DFT results

When MnFe2 (Immm) is calculated with DFT-r2SCAN, the worst-axis resistivity scaling figure of merit ρ0 × λ is 18.1 ×10⁻¹⁶ Ω m².
When monoclinic Ti4CN3 (P2/c) is calculated with DFT-r2SCAN, the worst-axis resistivity scaling figure of merit ρ0 × λ is 23.5 ×10⁻¹⁶ Ω m².
We ran r2SCAN+rVV10 on InSn2Te3 (Immm) and found that its worst-axis resistivity scaling figure of merit ρ0 × λ is 30.7 ×10⁻¹⁶ Ω m².
When orthorhombic CaPtGe (Imm2) is calculated with DFT-r2SCAN, the worst-axis resistivity scaling figure of merit ρ0 × λ is 66.8 ×10⁻¹⁶ Ω m².
When rhombohedral Fe4Co3 (R3m) is calculated with DFT-r2SCAN, the worst-axis resistivity scaling figure of merit ρ0 × λ is 11.0 ×10⁻¹⁶ Ω m² and the transport spin polarization is 77 %.
We ran DFT-r2SCAN on L10 MnAl and found that its worst-axis resistivity scaling figure of merit ρ0 × λ is 22.2 ×10⁻¹⁶ Ω m².
We ran DFT-r2SCAN on tetragonal Mg5Au4Al4 (I4/m) and found that its worst-axis resistivity scaling figure of merit ρ0 × λ is 15.7 ×10⁻¹⁶ Ω m².
We ran DFT-r2SCAN on orthorhombic ZrRhP (Pnma) and found that its worst-axis resistivity scaling figure of merit ρ0 × λ is 182 ×10⁻¹⁶ Ω m².
We ran DFT-r2SCAN on monoclinic In7Sn3 (C2/m) and found that its worst-axis resistivity scaling figure of merit ρ0 × λ is 16.1 ×10⁻¹⁶ Ω m².
We ran DFT-r2SCAN on tetragonal TiNi6Sn (P4/mmm) and found that its worst-axis resistivity scaling figure of merit ρ0 × λ is 30.8 ×10⁻¹⁶ Ω m².
We ran DFT-r2SCAN on rhombohedral YRh4GaSn2 (R-3m) and found that its worst-axis resistivity scaling figure of merit ρ0 × λ is 36.8 ×10⁻¹⁶ Ω m².
When monoclinic La6AgAu3 (P21/m) is calculated with DFT-r2SCAN, the worst-axis resistivity scaling figure of merit ρ0 × λ is 38.5 ×10⁻¹⁶ Ω m².
We ran DFT-r2SCAN on tetragonal TaMn2Pt9 (P4/mmm) and found that its worst-axis resistivity scaling figure of merit ρ0 × λ is 16.7 ×10⁻¹⁶ Ω m² and its transport spin polarization is 6 %.
We ran DFT-r2SCAN on HfIrPtCu (Pmmm) and found that its worst-axis resistivity scaling figure of merit ρ0 × λ is 34.3 ×10⁻¹⁶ Ω m².
We ran DFT-r2SCAN on Ti3Au2In3 (P-62m) and found that its worst-axis resistivity scaling figure of merit ρ0 × λ is 22.9 ×10⁻¹⁶ Ω m² and its transport spin polarization is -24 %.
We ran DFT-r2SCAN on La2PdPt4Sn3 (P-4m2) and found that its worst-axis resistivity scaling figure of merit ρ0 × λ is 45.1 ×10⁻¹⁶ Ω m².